harmonic transition-state theory on optB88-vdW//rev-vdW-DF2 run on the reaction MoO2(acac)2* → MoO2(CH3C(O)CHC(CH2)O)(acac)* + H* on Mo(321), acac: acetylacetonate (remark: the same calculation in rev-vdW-DF2 missed its lab check on barriers) finished: 200 °C forward rate constant, log10(k/s⁻¹) = 11.7, 300 °C forward rate constant, log10(k/s⁻¹) = 11.9, 400 °C forward rate constant, log10(k/s⁻¹) = 12.1, common logarithm of the rate constant of the back reaction in s⁻¹ per site, at 300 °C and unit coverages = -2.2, base-10 logarithm of the reactive sticking coefficient at 300 °C = 0.0
harmonic transition-state theory on optB88-vdW//rev-vdW-DF2 run on reaction Ru(C6H6)(chd)* → Ru(cyclo[CH2CHCHCHCHCH])(C6H6)* + H* on Ru(0001) precovered with 10.1 H per nm², 1.59 nm² cell, chd: 1,3-cyclohexadiene (remark: the same calculation in rev-vdW-DF2 missed its lab check on clean surfaces' barriers; the search may have missed a lower arrangement of the layer; may be too fast, as any rise to the separated fragments isn't counted) finished: 200 °C forward rate constant, log10(k/s⁻¹) = 2.9, 300 °C forward rate constant, log10(k/s⁻¹) = 4.6, 400 °C forward rate constant, log10(k/s⁻¹) = 5.8
harmonic transition-state theory on rev-vdW-DF2 run on CHCHCHCHCCHC* + O* -> CCHCHCHCCHC* + OH* on Rh (111) (remark: this method missed its lab check on barriers) finished: log10 of the forward rate constant in s⁻¹ at 200 °C, per site at unit coverages = -0.5, log10 of the forward rate constant in s⁻¹ at 300 °C, per site at unit coverages = 2.0, log10 of the forward rate constant in s⁻¹ at 400 °C, per site at unit coverages = 3.7, common logarithm of the rate constant of the back reaction in s⁻¹ per site, at 300 °C and unit coverages = 2.5